Simulation summary

According to SevenNet-l3i5+D3(BJ) (machine-learned potential), a palladium substitutional on silicon in orthorhombic SiSe2 (space group Ibam) (1 out of 16) has a substitution energy of 2.03 eV.
At the SevenNet-0 (machine-learned potential) level, Nb substituting for Hf in Hf2Ge (space group I4/mcm) (1 in 16) shows a substitution energy of 0.35 eV.
At the r²SCAN+rVV10 level, a silicon substitutional on antimony in ordered In0.5Ga0.5As0.75Sb0.25 (space group Fmm2) (1 out of 4) shows a substitution energy of 1.08 eV.
According to HSE06, a zirconium substitutional on cadmium in Cu2CdSnTe4 (space group I-42m) (1 out of 4) (remark: doubtful: it includes the strain energy of another functional's geometry) has a substitution energy of 0.28 eV.
According to PBEsol+D3(BJ), a cadmium substitutional on gallium (site 2 of 3) in Ga2AlSb3 (space group Pmm2) (1 out of 8) (remark: doubtful: it includes the strain energy of another functional's geometry) has a substitution energy of 0.75 eV.
At the r²SCAN+SOC level, an antimony substitutional on tin (next to 4 Ag, 2 Cu and 8 Ni) in Ni8AgCu3Sn4 (space group P4/mmm) (1 out of 8) (remark: doubtful: it includes the strain energy of another functional's geometry) shows a substitution energy of 0.18 eV.
At the HSE06+D3(BJ) level, V substituting for Mo in 3R-MoS2 (space group R3m) (1 in 12) (remark: doubtful: it includes the strain energy of another functional's geometry) shows a substitution energy of 0.08 eV.
According to vdW-DF3-opt2, Ag substituting for Hg in HgZn3Te4 (space group Pmn21) (1 in 4) (remark: doubtful: it includes the strain energy of another functional's geometry) has a substitution energy of 0.44 eV.
At the HSE06 level, a fluorine substitutional on sulfur in ullmannite-type IrSbS (1 out of 8) (remark: doubtful: it includes the strain energy of another functional's geometry) shows a substitution energy of 0.54 eV.
At the r2SCAN level, Pb substituting for Sn (next to 3 Ni and 3 Pd) in PdAuNiSn2 (space group P3m1) (1 in 12) shows a substitution energy of 0.66 eV.
At the r2SCAN level, a boron substitutional on tellurium (12-fold site) in keithconnite (Pd20Te7) (1 out of 7) shows a substitution energy of 1.73 eV.
At the LDA level, Cd substituting for V in D022 VAl3 (space group I4/mmm) (1 in 9) (remark: doubtful: it includes the strain energy of another functional's geometry) shows a substitution energy of 2.91 eV.